Calculated properties

1. In5As2Sb3 (Imm2, no. 44): DFT-r2SCAN ΔE_f -0.29 eV/atom
2. Ir2Sb5O12 (C2/m, no. 12): SevenNet-0 (machine-learned potential) ΔE_f -1.08 eV/atom
3. ScTiPbN (P-3m1): TPSS (remark: doubtful: it includes the strain energy of another functional's geometry) ΔE_f -1.10 eV/atom
4. magnesium germanide MgGe2 (R-3m, no. 166): RPA@r2SCAN (remark: doubtful: it includes the strain energy of another functional's geometry) ΔE_f -0.04 eV/atom
5. intermetallic TaMo3Ir2Co2 (Fmm2, no. 42): r2SCAN+rVV10 (remark: doubtful: it includes the strain energy of another functional's geometry) ΔE_f -0.13 eV/atom
6. CsNa2AsSe4 (I-42m, no. 121): DFT-r2SCAN ΔE_f -0.89 eV/atom
7. barium zinc silicide BaZn2Si (P63/mmc, no. 194): PET-OMat-S (machine-learned potential) ΔE_f -0.16 eV/atom
8. nickel copper sulfide Ni2CuS6 (C2/m, no. 12): rVV10 ΔE_f -0.30 eV/atom
9. intermetallic Pt3CuAl4 (Pmmm, no. 47): MS-PBEl (remark: doubtful: it includes the strain energy of another functional's geometry) ΔE_f -0.87 eV/atom
10. intermetallic Hf2Au2Al3Ga (Fmmm, no. 69): DFT-r2SCAN ΔE_f -0.51 eV/atom
11. CaHf2Pt3 (P4/mmm): RPA@r2SCAN ΔE_f -1.00 eV/atom
12. intermetallic Hf5Pd3 (P4/mmm, no. 123): PET-OMat-S (machine-learned potential) ΔE_f -0.55 eV/atom
13. Cd5MgSTe5 (Pmm2, no. 25): DFT-r2SCAN ΔE_f -0.67 eV/atom
14. strontium hafnium niobium selenide Sr2HfNbSe6 (P4/mmm, no. 123): vdW-DF (remark: doubtful: it includes the strain energy of another functional's geometry) ΔE_f -1.32 eV/atom
15. Zr3TiAs4 (P3m1): r2SCAN+SOC (remark: doubtful: it includes the strain energy of another functional's geometry) ΔE_f -1.27 eV/atom
16. ZrNbRu2Co2 (Imm2): PET-OMat-S (machine-learned potential) ΔE_f -0.21 eV/atom